Calculated properties

1. tetragonal SrTiO3 [I4/mcm, no. 140], osmium-for-titanium substitution, spin magnetic moments of 2 and 3 μB in charge states +2 and +1, respectively: HSE06 + one-dimensional multiphonon theory (remark: the carrier changes its orbital on the way; depends on the cell's size; may include a distortion of the host itself; other routes probably dominate; such values missed their lab check badly, and real capture can be far faster) direct multiphonon capture cross-section at 300 K (electron capture at charge +2) 1.1e-18 cm², direct multiphonon capture cross-section at 150 K (electron capture at charge +2) 6.5e-19 cm², direct multiphonon capture cross-section at 450 K (electron capture at charge +2) 2.8e-18 cm², direct multiphonon capture coefficient at 300 K (electron capture at charge +2) 1.3e-11 cm³/s, activation energy of the capture cross-section near 300 K (electron capture at charge +2) 0.05 eV
2. Cl-terminated Ge(110), neutral Sb atom on Ge's site, 1.36 nm² simulation cell: r²SCAN+rVV10 (remark: includes the strain of a crowded layer) mean length of the Sb atom's bonds to the host (in the top atomic layer) 2.69 Å, mean length of the Sb atom's bonds to the host (in the second atomic layer) 2.69 Å, mean length of the Sb atom's bonds to the host (in the third atomic layer) 2.65 Å, mean length of the Sb atom's bonds to the host (in the fourth atomic layer) 2.64 Å, mean length of the Sb atom's bonds to the host (in the sixth atomic layer) 2.63 Å, mean length of the Sb atom's bonds to the host (in the top atomic layer, without that site's Cl) 2.63 Å
3. initially clean Cu(110) with 5.6 S atoms added per nm², recoil ejection of S from the surface, topmost S, bonded to 5 Cu atoms of the slab, initial velocity along the outward normal, 0.72 nm² supercell, T = 0 K: r²SCAN mean length of its S-Cu bonds to the surface (before the kick) 2.38 Å, Bader charge of the kicked S (before the kick) -0.69 e, mean Bader charge of the Cu bonded to it (before the kick) 0.25 e
4. *CH3CCHCCH3 → *CH3CCHCCH2 + *H on the Co/Si-terminated CoSi2(110) facet: harmonic transition-state theory on RPBE//rev-vdW-DF2 log10 of the forward rate constant in s⁻¹ (200 °C) 0.8, log10 of the forward rate constant in s⁻¹ (300 °C) 2.9, log10 of the forward rate constant in s⁻¹ (400 °C) 4.3, log10 of the backward rate constant in s⁻¹ (300 °C, per site at unit coverages) 6.3